[rev-vdW-DF2] OH-terminated 4H-SiC(0001), one OH per outermost Si atom, ordered monolayer of the silanetriol C7H10O3Si (O-H* + R-Si(OH)3 → O-Si(OH)2R* + H2O, R = benzyl), areal density 4.07 nm⁻², 2-molecule supercell (remark: this kind of calculation missed its lab check; on the hexagonally stacked one of this polytype's two terraces; such changes were mostly too negative; the silanes aren't cross-linked; the uncoated slab has two close forms, which differ in work function): change in work function on coating (the step in the vacuum level, with no band bending) = 1.06 eV